formula; space group; method; result
Fe2As3Te; Pm, No. 6; r²SCAN; "Fe spin moment magnitude (with SOC) 1.22 μ_B; net spin magnetic moment including spin–orbit interaction 0.06 μB per formula unit"
Co2NiPtAl4; R-3m; r²SCAN; "Co spin moment magnitude (with SOC) 1.20 μ_B; Ni spin moment magnitude (with SOC) 0.37 μ_B; net spin magnetic moment including spin–orbit interaction 2.52 μB per formula unit"
Cr2Co3Ir3; Pm; r²SCAN; "Cr spin moment magnitude (with SOC) 2.61 μ_B; Co spin moment magnitude (with SOC) 1.90 μ_B; Ir spin moment magnitude (with SOC) 0.53 μ_B; net spin magnetic moment including spin–orbit interaction 1.42 μB per formula unit"
RbRhNpSe3; P21/m; r²SCAN+rVV10; "Rh spin moment magnitude (with SOC) 0.39 μ_B; Np spin moment magnitude (with SOC) 3.21 μ_B"
Al3YbSrO7; Cmm2, No. 35; r²SCAN; "Yb spin moment magnitude (with SOC) 0.85 μ_B; net spin magnetic moment including spin–orbit interaction 0.92 μB per formula unit"
AmEuO4; R-3m, No. 166; r²SCAN; "Eu spin moment magnitude (with SOC) 5.95 μ_B; Am spin moment magnitude (with SOC) 3.97 μ_B; O spin moment magnitude (with SOC) 0.20 μ_B; net spin magnetic moment including spin–orbit interaction 9.83 μB per formula unit"
TlPuAs2O8; C2/m, No. 12; r²SCAN; "Pu spin moment magnitude (with SOC) 2.59 μ_B; net spin magnetic moment including spin–orbit interaction 2.85 μB per formula unit"
Al4Pu; Imma, No. 74; r²SCAN; Pu spin moment magnitude (with SOC) 4.72 μ_B
UTlSe2F; P2_1/m, No. 11; r²SCAN+rVV10; "U spin moment magnitude (with SOC) 1.48 μ_B; net spin magnetic moment including spin–orbit interaction 1.88 μB per formula unit"
MnTl5Br8; C2, No. 5; r²SCAN+U+rVV10; Mn spin moment magnitude (with SOC) 4.50 μ_B
IrRuMnNb; F-43m, No. 216; r²SCAN; "Mn spin moment magnitude (with SOC) 3.96 μ_B; Ru spin moment magnitude (with SOC) 0.51 μ_B; Ir spin moment magnitude (with SOC) 0.34 μ_B; net spin magnetic moment including spin–orbit interaction 4.88 μB per formula unit"
Ir5Ni4Ta4; I4/m, No. 87; r²SCAN; "Ni spin moment magnitude (with SOC) 0.31 μ_B; net spin magnetic moment including spin–orbit interaction 1.38 μB per formula unit"